r2SCAN run on In-Zn-O in the amorphous phase (In:Zn at. ratio 2:1), O atom (bonded to 3 In and 1 Zn; 3.46 Å from the defect) at an O vacancy holding two H (charge +2; as one H on metal and a hydroxyl; the missing O was bonded to 4 In; nearest metals In at 2.1 Å, In at 2.3 Å, In at 2.3 Å, In at 2.7 Å and Zn at 3.7 Å) (remark: not checked against measurements; a learned potential made the glass; without the cell's charged background, about 0.2 eV higher per unit of positive charge; with the core hole its sign may differ) finished: initial-state ΔBE(O 1s) vs. the O mean in the defect-free film = -0.18 eV, defect-induced initial-state shift in the O 1s binding energy of the same atom = -0.01 eV
r2SCAN run on non-crystalline In–Ga–Zn oxide with [In]:[Ga]:[Zn] = 3:2:1, O atom (bonded to 2 In and 2 Zn; 3.87 Å from the defect) at an O vacancy (charge +2; the missing O was bonded to 1 In, 1 Ga and 1 Zn; nearest metals In at 2.2 Å, Ga at 2.5 Å, Zn at 2.7 Å, Zn at 2.7 Å and In at 3.5 Å) (remark: not checked against measurements; a learned potential made the glass; without the cell's charged background, about 0.2 eV higher per unit of positive charge; with the core hole its sign may differ) finished: initial-state ΔBE(O 1s) vs. the O mean in the defect-free film = 0.09 eV, defect-induced initial-state shift in the O 1s binding energy of the same atom = 0.01 eV
r2SCAN run on amorphous In-Ga oxide (In:Ga = 1:2), O atom (bonded to 2 In and 1 Ga; 2.75 Å from the defect) at an O vacancy holding two H (charge 0; as two H on metals; the missing O was bonded to 2 In and 1 Ga; nearest metals Ga at 1.9 Å, Ga at 2.7 Å, In at 2.9 Å, Ga at 3.2 Å and In at 3.3 Å) (remark: not checked against measurements; a learned potential made the glass; with the core hole its sign may differ) finished: initial-state ΔBE(O 1s) vs. the O mean in the defect-free film = 0.06 eV, defect-induced initial-state shift in the O 1s binding energy of the same atom = 0.10 eV
r2SCAN run on Ga-Zn-O in the amorphous phase (Ga:Zn at. ratio 1:2), O atom (bonded to 1 Ga and 3 Zn; to 1 Ga and 2 Zn without the defect; 3.78 Å from the defect) at an O vacancy (charge 0; the missing O was bonded to 4 Zn; nearest metals Zn at 1.7 Å, Zn at 1.8 Å, Zn at 2.0 Å, Zn at 3.1 Å and Zn at 3.3 Å) (remark: not checked against measurements; a learned potential made the glass; with the core hole its sign may differ) finished: initial-state ΔBE(O 1s) vs. the O mean in the defect-free film = 0.20 eV, defect-induced initial-state shift in the O 1s binding energy of the same atom = 0.42 eV
r2SCAN run on Ga-Zn-O in the amorphous phase (Ga:Zn at. ratio 1:1), O atom (bonded to 1 Ga and 3 Zn; 3.27 Å from the defect) at an O vacancy (charge 0; the missing O was bonded to 2 Ga and 1 Zn; nearest metals Ga at 1.4 Å, Zn at 1.8 Å, Ga at 2.0 Å, Zn at 3.1 Å and Zn at 3.2 Å) (remark: not checked against measurements; a learned potential made the glass; with the core hole its sign may differ) finished: initial-state ΔBE(O 1s) vs. the O mean in the defect-free film = 0.30 eV, defect-induced initial-state shift in the O 1s binding energy of the same atom = 0.15 eV
r2SCAN run on amorphous In-Ga-Zn oxide (In:Ga:Zn = 2:1:3), O atom (bonded to 1 In, 1 Ga and 1 Zn; to 1 In, 1 Ga and 2 Zn without the defect; 2.63 Å from the defect) at an O vacancy holding one H (charge +1; as H on metal; the missing O was bonded to 2 In, 1 Ga and 1 Zn; nearest metals Ga at 1.7 Å, In at 2.2 Å, In at 2.5 Å, Zn at 2.5 Å and Ga at 3.2 Å) (remark: not checked against measurements; a learned potential made the glass; without the cell's charged background, about 0.2 eV higher per unit of positive charge; with the core hole its sign may differ) finished: initial-state ΔBE(O 1s) vs. the O mean in the defect-free film = -0.41 eV, defect-induced initial-state shift in the O 1s binding energy of the same atom = -0.32 eV
r2SCAN run on amorphous Ga-Zn oxide (Ga:Zn = 5:1), O atom (bonded to 3 Ga and 1 Zn; 3.02 Å from the defect) at interstitial H (charge -1; as a hydroxyl; nearest metals Ga at 2.4 Å, Zn at 2.5 Å, Zn at 2.5 Å, Ga at 2.6 Å and Ga at 2.7 Å) (remark: not checked against measurements; a learned potential made the glass; metals trap two of the electrons; includes a lasting rearrangement of the glass; without the cell's charged background, about 0.2 eV higher per unit of positive charge; with the core hole its sign may differ) finished: initial-state ΔBE(O 1s) vs. the O mean in the defect-free film = 0.17 eV, defect-induced initial-state shift in the O 1s binding energy of the same atom = 0.12 eV
r2SCAN run on non-crystalline In–Ga–Zn oxide with [In]:[Ga]:[Zn] = 1:1:4, O atom (bonded to 1 In, 1 Ga and 1 Zn; 3.72 Å from the defect) at an O vacancy with one H 3.4 Å away (charge -1; as H on metal; the missing O was bonded to 1 Ga and 2 Zn; the metals nearest to the vacant site are Zn at 1.6 Å, Zn at 1.7 Å, Zn at 2.1 Å, Zn at 2.2 Å and Zn at 3.3 Å) (remark: not checked against measurements; a learned potential made the glass; it may ionize in a larger cell; metals trap two of the electrons, and in HSE06 such forms are almost never as stable as charge +1; includes a lasting rearrangement of the glass; without the cell's charged background, about 0.2 eV higher per unit of positive charge; with the core hole its sign may differ) finished: initial-state ΔBE(O 1s) vs. the O mean in the defect-free film = -0.16 eV, defect-induced initial-state shift in the O 1s binding energy of the same atom = 0.05 eV
r2SCAN run on In-Zn-O in the amorphous phase (In:Zn at. ratio 1:1), O atom (bonded to 4 In; 3.28 Å from the defect) at interstitial H (charge -1; as a hydroxyl; nearest metals In at 2.6 Å, In at 2.7 Å, In at 3.2 Å, In at 3.2 Å and In at 3.4 Å) (remark: not checked against measurements; a learned potential made the glass; it may ionize in a larger cell; metals trap two of the electrons, and in HSE06 such forms are almost never as stable as charge +1; without the cell's charged background, about 0.2 eV higher per unit of positive charge; with the core hole its sign may differ) finished: initial-state ΔBE(O 1s) vs. the O mean in the defect-free film = -0.08 eV, defect-induced initial-state shift in the O 1s binding energy of the same atom = -0.17 eV
r2SCAN run on non-crystalline In–Ga–Zn oxide with [In]:[Ga]:[Zn] = 1:1:2, O atom (bonded to 2 Ga and 1 Zn; 3.64 Å from the defect) at an O vacancy (charge +2; the missing O was bonded to 1 Ga and 3 Zn; nearest metals Zn at 1.7 Å, Zn at 2.4 Å, Ga at 2.4 Å, Zn at 3.0 Å and Ga at 3.3 Å) (remark: not checked against measurements; a learned potential made the glass; includes a lasting rearrangement of the glass; without the cell's charged background, about 0.2 eV higher per unit of positive charge; with the core hole its sign may differ) finished: initial-state ΔBE(O 1s) vs. the O mean in the defect-free film = -0.17 eV, defect-induced initial-state shift in the O 1s binding energy of the same atom = -0.07 eV
r2SCAN run on non-crystalline In–Ga–Zn oxide with [In]:[Ga]:[Zn] = 1:4:1, O atom (bonded to 2 In and 1 Ga; 3.32 Å from the defect) at interstitial H (charge -1; as H on metal; nearest metals In at 1.9 Å, In at 2.1 Å, Ga at 2.8 Å, In at 3.0 Å and Ga at 3.0 Å) (remark: not checked against measurements; a learned potential made the glass; usually not the lowest form at this charge; without the cell's charged background, about 0.2 eV higher per unit of positive charge; with the core hole its sign may differ) finished: initial-state ΔBE(O 1s) vs. the O mean in the defect-free film = -0.02 eV, defect-induced initial-state shift in the O 1s binding energy of the same atom = -0.04 eV
r2SCAN run on amorphous In-Ga oxide (In:Ga = 2:1), O atom (bonded to 1 In and 3 Ga; 3.66 Å from the defect) at interstitial H (charge -1; as a hydroxyl; nearest metals Ga at 2.3 Å, In at 2.4 Å, In at 2.5 Å, In at 2.7 Å and In at 2.8 Å) (remark: not checked against measurements; a learned potential made the glass; it may ionize in a larger cell; metals trap two of the electrons, and in HSE06 such forms are almost never as stable as charge +1; without the cell's charged background, about 0.2 eV higher per unit of positive charge; with the core hole its sign may differ) finished: initial-state ΔBE(O 1s) vs. the O mean in the defect-free film = 0.39 eV, defect-induced initial-state shift in the O 1s binding energy of the same atom = 0.28 eV